Computed values

- trigonal AgCl6PdRb in P312: r2SCAN+rVV10 electric field gradient (EFG) Vzz at rubidium nuclei -2.45 ×10²¹ V/m², η of the EFG at Rb 0.00, Rb quadrupolar coupling constant CQ (absolute value) 7.91 MHz, highest zero-field quadrupole resonance frequency of the Rb nuclei 3.96 MHz, electric field gradient (EFG) Vzz at silver nuclei 4.18 ×10²¹ V/m², η of the EFG at Ag 0.00
- cubic CoFe15 in Pm-3m: r²SCAN volume dependence of the magnetic moment, ∂ln m/∂ln V 0.36, inverse volume compressibility 203 GPa
- Sc3NiPd2 in P-3m1: r²SCAN interband ε2 at 0.5 eV 5.5, interband ε2 at 0.75 eV 10, interband ε2 at 1 eV 14, interband ε2 at 1.25 eV 9.0, interband ε2 at 1.5 eV 6.3, interband ε2 at 2 eV 7.1
- cubic CuHfRhSn in F-43m: r²SCAN CIE L* 74, CIE 1976 a* coordinate -3, b* coordinate in CIELAB colour space 5, chroma C* 6